DFT results

formula, system, theory, remark, result
AlMe2(OiPr) adsorbed on bare GaN(10-10), "coverage 1.01 per nm², intact", r2SCAN+rVV10, "not checked against measurements; counts from the monomer, though the vapour can be largely dimers; at best metastable, as a reacted form is lower in r2SCAN+rVV10", "adsorption energy, negative when adsorption is favourable -3.53 eV"
AlCl3 adsorbed on Al/Sc-terminated Al3Sc(111) precovered with 3.0 (Cp) per nm², 2.03 nm² cell, r2SCAN+rVV10//rev-vdW-DF2, the same calculation in rev-vdW-DF2 missed its lab check on clean surfaces; the surface itself rearranges; may include a further rebuilding of the surface, "surface binding energy of the adsorbate, Eb (negative if bound) -1.49 eV"
Ni(iPr-amd)2 adsorbed on Al/Ni-terminated NiAl(110) precovered with 2.4 CH3 per nm², "1.64 nm² cell, iPr-amd: N,N'-diisopropylacetamidinate", optB88-vdW//rev-vdW-DF2, the same calculation in rev-vdW-DF2 missed its lab check on clean surfaces, "surface binding energy of the adsorbate, Eb (negative if bound) -2.72 eV"
"Si3H8/CoSi(100) adsorption system (Co/Si-terminated, precovered with 13.7 Si atoms nm⁻²)", surface cell area 1.17 nm², RPBE//rev-vdW-DF2, the same calculation in rev-vdW-DF2 missed its lab check on clean surfaces, "surface binding energy of the adsorbate, Eb (negative if bound) 0.29 eV"
CH3OH adsorbed on Mo(321) precovered with 6.3 Br per nm², 1.11 nm² cell, rev-vdW-DF2, this method missed its lab check on clean surfaces, "surface binding energy of the adsorbate, Eb (negative if bound) -0.77 eV; ΔΔE_ads vs. clean surface (positive = weaker binding) 0.27 eV"
"MoBr4 on Si-precovered (8.9 nm⁻²), Si-terminated Mo3Si(110)", surface cell area 1.35 nm², RPBE//rev-vdW-DF2, the same calculation in rev-vdW-DF2 missed its lab check on clean surfaces; an adsorbed state may be short-lived, "surface binding energy of the adsorbate, Eb (negative if bound) -0.79 eV"
IrCl3 adsorbed on Ir(111) precovered with 7.8 CH3 per nm², 1.03 nm² cell, RPBE//rev-vdW-DF2, the same calculation in rev-vdW-DF2 missed its lab check on clean surfaces, "surface binding energy of the adsorbate, Eb (negative if bound) 0.53 eV"
MoO2Br2 adsorbed on the (110) facet of Mo5Si3 with Si as the terminating layer, -, rev-vdW-DF2, this method missed its lab check, "surface binding energy of the adsorbate, Eb (negative if bound) -2.96 eV; formation energy (reference phases: Mo(s), HBr(g), H2O(g), H2(g)) -3.59 eV"
"adsorption structure of MoOCl4 on bare, non-hydroxylated m-ZrO2(-111)", "molecular adsorption, coverage 0.75 nm⁻²", RPA@PBEsol//r2SCAN+rVV10, "not checked against measurements; partly dissociated, with a bond stretched by over 18%", "adsorption energy, negative when adsorption is favourable -2.91 eV"
"CHF3/Cu(100), clean surface", "molecular adsorption, coverage 0.99 nm⁻²", vdW-DF2, the same calculation in r2SCAN+rVV10 missed its lab check, "adsorption energy, negative when adsorption is favourable -0.17 eV"
CH3CH(CH3)NCHCHNC(CH2)CH3 on the Ni/Si-terminated NiSi(010) surface (b < a < c setting), -, r2SCAN+rVV10//rev-vdW-DF2, the same calculation in rev-vdW-DF2 missed its lab check, "surface binding energy of the adsorbate, Eb (negative if bound) -4.74 eV; formation energy (gas-phase references: CH4, NH3, H2) 6.13 eV"
Ru(CO)5 on Al-terminated RuAl(100) with 22.3 Ru atoms per nm² preadsorbed, surface cell area 1.61 nm², RPBE//rev-vdW-DF2, the same calculation in rev-vdW-DF2 missed its lab check on clean surfaces; the program warned about an electronic state; an adsorbed state may be short-lived; it may split as it lands; the search may have missed a lower arrangement of the layer, "surface binding energy of the adsorbate, Eb (negative if bound) -4.15 eV; ΔΔE_ads vs. clean surface (positive = weaker binding) -3.74 eV"
N2H4 adsorbed on ethylbenzene-precovered Ru(10-15) (1.8 PhEt/nm²), "1.69 nm² cell, PhEt: ethylbenzene", optB88-vdW//rev-vdW-DF2, the same calculation in rev-vdW-DF2 missed its lab check on clean surfaces, "surface binding energy of the adsorbate, Eb (negative if bound) -1.43 eV"
SiHCl3 adsorbed on the Si-terminated (112) surface of tetragonal WSi2 precovered with Si at 14.5 nm⁻², surface cell area 1.24 nm², r2SCAN+rVV10//rev-vdW-DF2, the same calculation in rev-vdW-DF2 missed its lab check on clean surfaces; an adsorbed state may be short-lived; the search may have missed a lower arrangement of the layer, "surface binding energy of the adsorbate, Eb (negative if bound) -0.43 eV; ΔΔE_ads vs. clean surface (positive = weaker binding) -0.02 eV"
H2O on MeCp-covered Rh(211) (MeCp coverage 1.7 nm⁻²), surface cell area 1.78 nm², optB88-vdW//rev-vdW-DF2, the same calculation in rev-vdW-DF2 missed its lab check on clean surfaces; the layer rearranges into a lower form than its reference, "surface binding energy of the adsorbate, Eb (negative if bound) -0.56 eV"
RuF5 adsorbed on Ru/Si-terminated CsCl-type RuSi(110) precovered with 7.2 CH3 per nm², 0.97 nm² cell, r2SCAN+rVV10//rev-vdW-DF2, "the same calculation in rev-vdW-DF2 missed its lab check on clean surfaces; the surface itself rearranges; the layer rearranges into a higher form than its reference, and a lower one may exist", "surface binding energy of the adsorbate, Eb (negative if bound) -3.44 eV"